Calculated properties

PET-OMAD-S (machine-learned potential) gives Cd5STe2Se2 (space group P1) a transverse acoustic velocity vT in polycrystalline form of 1.593 km s⁻¹ and a Debye temperature from elastic wave velocities of 172.6 K.